First-principles data

| Crystal | Case | Functional | Remark | 0 K thermochemical threshold energy [eV] |
|---|---|---|---|---|
| the gas-phase dissociative ionization e⁻ + PtBr → Pt⁺ + Br + 2 e⁻ | - | r2SCAN-D4//ωB97X-D3(BJ) | not checked against measurements; includes a large, rough spin-orbit shift | 12.17 |
| the gas-phase dissociative electron attachment e⁻ + GeF4(PH3) → GeF3(PH3)⁻ (as loosely held pieces) + F | - | ωB97M-V//ωB97X-D3(BJ) | not checked against measurements | 1.25 |
| gas-phase DEA reaction ReOCl2 + e⁻ → ReCl2⁻ + O | - | PBE0-D3(BJ)//ωB97X-D3(BJ) | not checked against measurements | 4.24 |
| dissociative electron ionisation of an isolated CClBr2I molecule giving neutral CBr2I, Cl⁺ and 2 outgoing electrons | - | CCSD(T)//ωB97X-D3(BJ) | - | 15.75 |
| reaction BFCl2(g) + e⁻ → BFCl(g) + Cl⁻(g) | - | B2GP-PLYP-D3(BJ)//ωB97X-D3(BJ) | not checked against measurements | 1.57 |
| the gas-phase dissociative electron attachment e⁻ + HfI(NMe2) → Hf(NMe2) + I⁻ | - | r2SCAN-D4//ωB97X-D3(BJ) | not checked against measurements | 0.79 |
| gas-phase dissociative electron attachment e⁻ + AlH3(py) → AlH2(py)⁻ + H | py: pyridine | r2SCAN-D4//ωB97X-D3(BJ) | not checked against measurements; a ground state's spin is unsure | 2.47 |
| gas-phase dissociative ionization e⁻ + Zr(OMe)4(NH3) → Zr(OMe)4 + NH3⁺ + 2 e⁻ | - | r2SCAN-D4//ωB97X-D3(BJ) | not checked against measurements | 10.47 |
| the gas-phase ion-pair formation e⁻ + SiF3(NEt2) → SiF2(NEt2)⁺ + F⁻ + e⁻ | - | ωB97M-V//ωB97X-D3(BJ) | not checked against measurements | 10.51 |
| gas-phase dissociative electron attachment e⁻ + GaHMeCl → GaHCl + CH3⁻ | - | ωB97M-V//ωB97X-D3(BJ) | not checked against measurements | 3.15 |
| dissociative electron ionisation of an isolated C2H5F molecule giving neutral CH3CHF, H⁺ and 2 outgoing electrons | parent molecule: fluoroethane | B2GP-PLYP-D3(BJ)//ωB97X-D3(BJ) | this method's mean absolute error is over its lab check's limit | 17.68 |
| gas-phase dissociative ionization e⁻ + SbH2(vinyl) → SbH2⁺ + C2H3 + 2 e⁻ | - | PBE0-D3(BJ)//ωB97X-D3(BJ) | not checked against measurements | 11.42 |
| gas-phase ion-pair formation e⁻ + SnH2(OMe) → SnH(OMe)⁺ + H⁻ + e⁻ | - | PBE0-D3(BJ)//ωB97X-D3(BJ) | not checked against measurements | 9.37 |
| gas-phase dissociative electron attachment e⁻ + Ir(thd)(CO)2 → Ir(thd)(CO)⁻ + CO | thd: 2,2,6,6-tetramethyl-3,5-heptanedionato | ωB97M-V//ωB97X-D3(BJ) | not checked against measurements | 1.19 |
| polar dissociation of an isolated InCl2(NH3) molecule to InCl(NH3)⁺ and Cl⁻ by electron impact | - | ωB97M-V//ωB97X-D3(BJ) | not checked against measurements | 6.88 |
| polar dissociation of an isolated CFClI molecule to CFCl⁺ and I⁻ by electron impact | - | ωB97M-V//ωB97X-D3(BJ) | not checked against measurements | 8.30 |
| polar dissociation of an isolated WCl5(AsH3) molecule to WCl4(AsH3)⁺ and Cl⁻ by electron impact | - | ωB97M-V//ωB97X-D3(BJ) | not checked against measurements | 6.80 |
| the gas-phase ion-pair formation e⁻ + AlCl3(NCMe) → AlCl3⁻ + MeCN⁺ + e⁻ | NCMe: acetonitrile | B2GP-PLYP-D3(BJ)//ωB97X-D3(BJ) | not checked against measurements | 12.01 |
| reaction SnF4(C2H4)(g) + e⁻ → SnF4⁻(g) + C2H4(g) | - | B2GP-PLYP-D3(BJ)//ωB97X-D3(BJ) | not checked against measurements | -2.11 |
| MgF⁺ formation from gas-phase MgF2 (e⁻ + MgF2 → MgF⁺ + F + 2e⁻) | - | CCSD(T)//ωB97X-D3(BJ) | not checked against measurements | 13.84 |
| the gas-phase dissociative ionization e⁻ + CHF2Cl → CF2Cl⁺ + H + 2 e⁻ | - | PBE0-D3(BJ)//ωB97X-D3(BJ) | - | 12.65 |
| the gas-phase ion-pair formation e⁻ + Si2H5(NiPr2) → SiH3SiH2NCH(CH3)2⁺ (rearranged) + iPr⁻ + e⁻ | parent molecule: (diisopropylamino)disilane | B2GP-PLYP-D3(BJ)//ωB97X-D3(BJ) | not checked against measurements | 8.27 |
| gas-phase dissociative ionization e⁻ + SiH2(OEt)2 → SiH(OEt)2 + H⁺ + 2 e⁻ | - | B2GP-PLYP-D3(BJ)//ωB97X-D3(BJ) | not checked against measurements | 17.53 |
| gas-phase dissociative electron attachment e⁻ + Ph → C6H4 (SMILES c1ccccc#1) + H⁻ | parent molecule: phenyl radical | CCSD(T)//ωB97X-D3(BJ) | not checked against measurements | 2.74 |